Calculated properties

According to GGA-PBEsol, a nitrogen dopant on an oxygen site in ZnO in Imm2, #44 (12.5% N doping, -4.5% biaxial strain in the (110) plane) has an a-axis length of 3.078 Å, a b lattice parameter of 3.367 Å, a length of lattice vector c of 4.353 Å, a ⟨d_NN⟩ (dopant site, 4-fold coordination) of 1.908 Å and a ΔV_atom/V_atom of -0.080 %.

At the PBE+D3(BJ) level, a neutral zinc-on-magnesium antisite defect in MgZnO2 in R-3m, #166 (+2.4% equibiaxial strain in (0001) ∥ cubic {111}, supercell size: 28 atoms, pure elemental reservoirs) (remark: doubtful: it includes the strain energy of another functional's geometry) shows a formation energy E_f of 2.92 eV.

According to MACE-MPA-0 (machine-learned potential), the tetragonal perovskite BaPbO3 (100) surface (6.0 Å slab) has a surface energy γ of 0.60 J m⁻².

According to RPBE+D3, an atomically thin sheet of BiSb3Se2Te4 in Cm, #8 (1 ML) has an electron effective mass m* of 0.10 m_0.

According to r²SCAN, Ti4Co7Ge6 in Im-3m (remark: doubtful) has a DOS near E_F (about ±0.4 eV) of 0.500 states/eV per atom.

At the AM05 level, a neutral Cu vacancy in ThCu2Si2 in I4/mmm (25-atom cell) shows a DOS near E_F (about ±0.4 eV) of 0.310 states/eV per atom.

At the revTPSS level, the neutral arsenic vacancy (next to 4 In) in In2AlAs3 in I-4m2, #119 (supercell of 30 atoms) (remark: doubtful: the moment doesn't fit the electron count, so bands are partly filled on this k-mesh) shows a M_tot per cell of 0.745 μ_B and a maximum site-projected spin moment of 0.043 μ_B.

According to PBEsol+D3, a neutral P-on-Ga antisite (site 4 of 5) in InGa5P5Sb in P3m1 (36-atom cell, from the pure elements) (remark: doubtful: it includes the strain energy of another functional's geometry) has a formation energy E_f of 2.33 eV.

According to HSE06@PBE, the NaLiAl2Se4 (100) surface in C2221, #20 (9.1 Å slab) has an ionization potential (IP) of 5.28 eV.

According to WC, the FeSn2 (101) surface in I4/mcm, #140 (10.2 Å slab) (remark: not the ground state) has a work function of 4.23 eV.

At the PBE+D3(BJ) level, Te substituting for I in NiBrI in R3m (1 in 8) (remark: doubtful: the moment doesn't fit the electron count, so bands are partly filled on this k-mesh) shows a calculated E_LUMO − E_HOMO of 0.000 eV.

At the GGA-PBE level, the WMoN (110) surface in P2/m, #10 (7.4 Å slab) shows a surface energy γ of 2.25 J m⁻².

According to GGA-PBE, the FePd (11-20) surface in R-3m, #166 (6.8 Å slab) has a DOS near E_F (about ±0.2 eV) of 0.965 states/eV per atom.

According to PET-MAD-S 1.6 (machine-learned potential), the neutral ruthenium vacancy in CsCl-type RuSi in Pm-3m, #221 (32-atom supercell, Si-rich conditions) has a formation energy E_f of 1.05 eV.

At the GGA-PBE level, a neutral silicon-on-carbon antisite defect (4-fold site) in WSiC2 in R3m, #160 (supercell of 28 atoms) shows a DOS near E_F (about ±0.4 eV) of 0.435 states/eV per atom.

According to rVV10, a sheet of r-BN in R3m (1 layer) has a ΔE_f of -1.26 eV atom⁻¹.